- colinowensite (CuBaSi₂O₆), calculated at 300 K: DFT-r2SCAN κL 1.8 W/mK, isotopically pure lattice thermal conductivity 1.8 W/mK, lattice thermal conductivity at a crystallite size of 100 nm 1.7 W/mK, lattice contribution to the thermal diffusivity 0.89 mm²/s, constant-volume volumetric heat capacity ρc_v 2.04 MJ/(m³ K), anharmonic phonon line width in % of frequency (heat-capacity-weighted average) 3.1
- La2CoFeO6 [R-3], at 600 K: r2SCAN+U κL 1.8 W/mK, isotopically pure lattice thermal conductivity 1.8 W/mK, lattice thermal conductivity at a crystallite size of 100 nm 1.7 W/mK, lattice contribution to the thermal diffusivity 0.54 mm²/s, constant-volume volumetric heat capacity ρc_v 3.36 MJ/(m³ K), anharmonic phonon line width in % of frequency (heat-capacity-weighted average) 6.7
- AlKSiS₄ [I4̄, No. 82], calculated at 300 K: r2SCAN+rVV10 lattice thermal conductivity along the a axis 1.7 W/mK, lattice thermal conductivity along the b axis 1.7 W/mK, κL along c 0.85 W/mK
- CaO₂ [Pna2₁, No. 33], calculated at 300 K: DFT-r2SCAN lattice thermal conductivity along the a axis 8.0 W/mK, lattice thermal conductivity along the b axis 8.6 W/mK, κL along c 7.0 W/mK